formula, case, method, remark, result
Rh(CH₃)(PF₃)₂* → Rh(PF₃)₂* + CH₃* on Al/Rh-terminated RhAl(110), -, harmonic transition-state theory on rev-vdW-DF2, this method missed its lab check on barriers, "log10 of the forward rate constant in s⁻¹ (200 °C) 11.8; log10 of the forward rate constant in s⁻¹ (300 °C) 11.9; log10 of the forward rate constant in s⁻¹ (400 °C) 12.0; log10 of the backward rate constant in s⁻¹ (300 °C, per site at unit coverages) 6.5"
dissociation of adsorbed SiO into adsorbed O and Si on Rh(111), -, harmonic transition-state theory on r2SCAN+rVV10//rev-vdW-DF2, the same calculation in rev-vdW-DF2 missed its lab check on barriers; the slab's lower magnetic state isn't used, "log10 of the forward rate constant in s⁻¹ (200 °C) 0.5; log10 of the forward rate constant in s⁻¹ (300 °C) 2.5; log10 of the forward rate constant in s⁻¹ (400 °C) 4.0; log10 of the backward rate constant in s⁻¹ (300 °C, per site at unit coverages) 5.8; log10 of the reaction probability per collision from the gas (300 °C) 0.0"
elementary step SiO* → O* + Si* on the (111) surface of NiSi terminated by both Ni and Si, -, harmonic transition-state theory on optB88-vdW//rev-vdW-DF2, the same calculation in rev-vdW-DF2 missed its lab check on barriers, "log10 of the forward rate constant in s⁻¹ (200 °C) 3.3; log10 of the forward rate constant in s⁻¹ (300 °C) 5.1; log10 of the forward rate constant in s⁻¹ (400 °C) 6.3; log10 of the backward rate constant in s⁻¹ (300 °C, per site at unit coverages) 2.9; log10 of the reaction probability per collision from the gas (300 °C) 0.0"
fragmentation of adsorbed CCHCHCC into CHCHC and C2 adspecies on Al-terminated RuAl(100), -, harmonic transition-state theory on rev-vdW-DF2, this method missed its lab check on barriers, "log10 of the forward rate constant in s⁻¹ (200 °C) 2.8; log10 of the forward rate constant in s⁻¹ (300 °C) 4.7; log10 of the forward rate constant in s⁻¹ (400 °C) 6.1; log10 of the backward rate constant in s⁻¹ (300 °C, per site at unit coverages) 8.5"
the reaction MoH2Cp2* → MoH2(Cp)* + (Cp)* on Mo(110) precovered with 4.6 NH per nm², 1.75 nm² cell, harmonic transition-state theory on rev-vdW-DF2, "this method missed its lab check on clean surfaces' barriers; may be too fast, as any rise to the separated fragments isn't counted", "log10 of the forward rate constant in s⁻¹ (200 °C) 10.0; log10 of the forward rate constant in s⁻¹ (300 °C) 10.5; log10 of the forward rate constant in s⁻¹ (400 °C) 10.9; log10 of the reaction probability per collision from the gas (300 °C, if the layer doesn't block it) 0.0"
elementary step AlClI* + * → AlCl* + I* on Al₃Ta(110) with Al termination, -, harmonic transition-state theory on optB88-vdW//rev-vdW-DF2, the same calculation in rev-vdW-DF2 missed its lab check on barriers, "log10 of the forward rate constant in s⁻¹ (200 °C) 6.9; log10 of the forward rate constant in s⁻¹ (300 °C) 7.9; log10 of the forward rate constant in s⁻¹ (400 °C) 8.6; log10 of the backward rate constant in s⁻¹ (300 °C, per site at unit coverages) 11.1"
reaction CH3OH* → CH3* + OH* on Ru(0001) precovered with 1.9 (EtCp) per nm², simulation cell of 1.59 nm² in the surface plane, harmonic transition-state theory on optB88-vdW//rev-vdW-DF2, the same calculation in rev-vdW-DF2 missed its lab check on clean surfaces' barriers; a structure isn't fully relaxed, "log10 of the forward rate constant in s⁻¹ (200 °C) -0.6; log10 of the forward rate constant in s⁻¹ (300 °C) 1.8; log10 of the forward rate constant in s⁻¹ (400 °C) 3.6; log10 of the backward rate constant in s⁻¹ (300 °C, per site at unit coverages) -4.1; log10 of the reaction probability per collision from the gas (300 °C, if the layer doesn't block it) -8.2"
CH₃OH* dissociation to CH₃O* and H* on the Mo/N termination of β-Mo₂N(001), -, harmonic transition-state theory on optB88-vdW//rev-vdW-DF2, the same calculation in rev-vdW-DF2 missed its lab check on barriers, "log10 of the forward rate constant in s⁻¹ (200 °C) 8.7; log10 of the forward rate constant in s⁻¹ (300 °C) 9.4; log10 of the forward rate constant in s⁻¹ (400 °C) 9.8; log10 of the backward rate constant in s⁻¹ (300 °C, per site at unit coverages) 1.9; log10 of the reaction probability per collision from the gas (300 °C) 0.0"
the reaction AlH(CH3)2I* + TiI3* → Ti(CH3)I3* + AlH(CH3)I* on Al-terminated γ-TiAl(110), -, harmonic transition-state theory on rev-vdW-DF2, "this method missed its lab check on barriers; an adsorbate has partly split; only an estimate, as no saddle converged", "log10 of the forward rate constant in s⁻¹ (200 °C, per site at unit coverages) 10.0; log10 of the forward rate constant in s⁻¹ (300 °C, per site at unit coverages) 10.4; log10 of the forward rate constant in s⁻¹ (400 °C, per site at unit coverages) 10.7"
reaction Ir(acac)(CO)2* → Ir(CO)2* + acac* on Ir(111) precovered with 2.5 acac per nm², "1.61 nm² cell, acac: acetylacetonate", harmonic transition-state theory on rev-vdW-DF2, "this method missed its lab check on clean surfaces' barriers; DFT didn't follow the whole path; may be too fast, as any rise to the separated fragments isn't counted", "log10 of the forward rate constant in s⁻¹ (200 °C) 0.3; log10 of the forward rate constant in s⁻¹ (300 °C) 2.4; log10 of the forward rate constant in s⁻¹ (400 °C) 3.9; log10 of the reaction probability per collision from the gas (300 °C, if the layer doesn't block it) -5.0"
bond scission of adsorbed SiH₃OH that gives SiH₃* and OH* on Si-terminated WSi₂(112) with the tetragonal crystal structure, -, harmonic transition-state theory on r2SCAN+rVV10//rev-vdW-DF2, the same calculation in rev-vdW-DF2 missed its lab check on barriers, "log10 of the forward rate constant in s⁻¹ (200 °C) 6.4; log10 of the forward rate constant in s⁻¹ (300 °C) 7.3; log10 of the forward rate constant in s⁻¹ (400 °C) 7.9; log10 of the backward rate constant in s⁻¹ (300 °C, per site at unit coverages) -2.5; log10 of the reaction probability per collision from the gas (300 °C) -3.3"
CH₂OH* → HCHO* + H* on Co/Si-terminated CoSi₂(110), -, harmonic transition-state theory on r2SCAN+rVV10//rev-vdW-DF2, the same calculation in rev-vdW-DF2 missed its lab check on barriers, "log10 of the forward rate constant in s⁻¹ (200 °C) 10.3; log10 of the forward rate constant in s⁻¹ (300 °C) 10.8; log10 of the forward rate constant in s⁻¹ (400 °C) 11.1; log10 of the backward rate constant in s⁻¹ (300 °C, per site at unit coverages) 2.8"
reaction PtF6* + Si* → PtF5* + SiF* on Si-terminated PtSi(011) (axes b < a < c), -, harmonic transition-state theory on optB88-vdW//rev-vdW-DF2, the same calculation in rev-vdW-DF2 missed its lab check on barriers; the surface itself rearranges; DFT didn't follow the whole path, "log10 of the forward rate constant in s⁻¹ (200 °C, per site at unit coverages) 5.0; log10 of the forward rate constant in s⁻¹ (300 °C, per site at unit coverages) 6.3; log10 of the forward rate constant in s⁻¹ (400 °C, per site at unit coverages) 7.2; log10 of the backward rate constant in s⁻¹ (300 °C, per site at unit coverages) -13.8"
the reaction CH3CH* → CH2CH* + H* on Al/Ni-terminated NiAl(110), -, harmonic transition-state theory on RPBE//rev-vdW-DF2, -, "log10 of the forward rate constant in s⁻¹ (200 °C) 5.7; log10 of the forward rate constant in s⁻¹ (300 °C) 6.9; log10 of the forward rate constant in s⁻¹ (400 °C) 7.7; log10 of the backward rate constant in s⁻¹ (300 °C, per site at unit coverages) 7.3"
the reaction SiBr3I* → SiBr3* + I* on Si-terminated hexagonal MoSi2(10-11), -, harmonic transition-state theory on r2SCAN+rVV10//rev-vdW-DF2, the same calculation in rev-vdW-DF2 missed its lab check on barriers; the surface itself rearranges, "log10 of the forward rate constant in s⁻¹ (200 °C) 9.6; log10 of the forward rate constant in s⁻¹ (300 °C) 10.1; log10 of the forward rate constant in s⁻¹ (400 °C) 10.5; log10 of the backward rate constant in s⁻¹ (300 °C, per site at unit coverages) -1.9; log10 of the reaction probability per collision from the gas (300 °C) -2.2"
reaction Ni(iPr-amd)* + H* → Ni* + HiPr-amd* on Si-terminated NiSi2(111), "HiPr-amd: N,N'-diisopropylacetamidine, iPr-amd: N,N'-diisopropylacetamidinate", harmonic transition-state theory on RPBE//rev-vdW-DF2, a much lower path may exist, "log10 of the forward rate constant in s⁻¹ (200 °C, per site at unit coverages) -4.7; log10 of the forward rate constant in s⁻¹ (300 °C, per site at unit coverages) -1.6; log10 of the forward rate constant in s⁻¹ (400 °C, per site at unit coverages) 0.6; log10 of the backward rate constant in s⁻¹ (300 °C, per site at unit coverages) 4.2"